Computed values

Task: estimate the r²SCAN+SOC result for a neutral vacant Zr site (VZr) (8-fold site) in ScZr3Sn2 (space group #115) (relative to the pure elements, supercell of 24 atoms).
Answer: defect formation energy 1.11 eV